Simulation summary

r2SCAN predicts that amorphous ZrO2 with a crystalline Ta3TiN4 overlayer, interfacial oxygen 2 nm⁻² (remark: a learned potential made the glass) has a work function of the parted electrode of 4.639 eV and a unrelaxed work of separation of 3.862 J/m².

r2SCAN gives amorphous HfO2 with an Au overlayer (remark: a learned potential made the glass) a work function of the parted electrode of 5.125 eV and a unrelaxed work of separation of 0.464 J/m².